## amorphous InGaZnO4, O atom (bonded to 1 In, 1 Ga and 1 Zn; 3.51 Å from the defect) at an O vacancy holding one H (charge -1; as H on metal; the missing O was bonded to 2 Ga and 1 Zn; nearest metals Ga at 1.9 Å, Zn at 2.1 Å, Ga at 2.7 Å, Ga at 3.1 Å and Zn at 3.4 Å)
r2SCAN results
remark: such values missed their lab check; a learned potential made the glass; it may ionize in a larger cell; metals trap two of the electrons, and in HSE06 such forms are almost never as stable as charge +1
quadrupole coupling C_Q of ¹⁷O: 5.25 MHz
field-gradient asymmetry η: 0.71